V + Cs system (two neutral atoms in free space), lowest electronic state found, head-on collision, by centre-of-mass energy / scalar-relativistic LDA (remark: not checked against measurements) / distance of closest approach (at 1000 eV) 0.615 Å / distance of closest approach (at 3000 eV) 0.4361 Å
the reaction Ti(NH2)(Cp)* → Ti(Cp)* + NH2* on N/Ti-terminated TiN(100) / optB88-vdW//rev-vdW-DF2 (remark: the same calculation in rev-vdW-DF2 missed its lab check) / activation barrier from the adsorbed reactant 1.83 eV
β-SiC, interstitial sodium (Na<sub>i</sub>) diffusion, path: the lowest for long-range travel, charge +1 / HSE06 (remark: not checked against measurements) / lowest principal value of the saddle's elastic dipole less the ground state's orientation average (positive if it expands the crystal) -15.1 eV / middle principal value of the saddle's elastic dipole less the ground state's orientation average (positive if it expands the crystal) 9.5 eV / highest principal value of the saddle's elastic dipole less the ground state's orientation average (positive if it expands the crystal) 9.5 eV
amorphous In-Zn-O with In:Zn = 1:1, O atom (neighbours Zn at 1.93 Å (which has 5 O), Zn at 1.94 Å (4 O), In at 2.17 Å (5 O), In at 2.30 Å (4 O); 3.43 Å from the defect) at an O vacancy (charge +1; the missing O was bonded to 2 In and 1 Zn; nearest metals In at 2.0 Å, Zn at 2.1 Å, In at 2.3 Å, In at 3.1 Å and Zn at 3.8 Å) / HSE06 on r2SCAN geometries (remark: not checked against measurements; a learned potential made the glass; it may ionize in a larger cell; this form is never the stable one in HSE06) / isotropic ¹⁷O hyperfine coupling -54.0 MHz / principal ¹⁷O hyperfine value (smallest in size) -45.6 MHz / principal ¹⁷O hyperfine value (middle in size) -45.7 MHz / principal ¹⁷O hyperfine value (largest in size) -70.8 MHz